According to GW (G0W0@PBE), 3C-SiC (F-43m) (+3% uniaxial strain along [110], other dimensions held) has a calculated electronic band gap of 2.02 eV. As measured, unstrained SiC (β, sphalerite, F-43m) has a band gap of 2.3 eV (298 K).
At the GW (G0W0@PBE) level, rock-salt AgCl (Fm-3m) shows a calculated electronic band gap of 2.19 eV. When AgCl (Fm-3m) is measured, the band gap is 3.2 eV (298 K).
According to DFT-PBE, GaAlAsSb (P3m1, No. 156) (-0.8% uniaxial strain along [0001]) has a calculated electronic band gap of 0.17 eV.
According to DFT-PBEsol, NbW2TaSi5 (Cm, No. 8) has a calculated electronic band gap of 0.00 eV.
At the PBEsol+U level, calcite-type scandium borate shows a calculated electronic band gap of 4.11 eV.
According to DFT (LDA), Pd3Ru2PtSi3 (Amm2, No. 38) (-1% biaxial strain in the (001) plane) has a calculated electronic band gap of 0.00 eV.
At the GW (G0W0@PBE) level, cubic SrTiO3 (Pm-3m) (-0.8% biaxial strain in the (001) plane) shows a calculated electronic band gap of 3.24 eV. Measurements on unstrained SrTiO3 (cubic perovskite, Pm-3m) find a band gap of 3.3 eV (indirect, approximate).
At the HSEsol level, La2NiSiS6 (P4/mmm, No. 123) shows a calculated electronic band gap of 0.00 eV.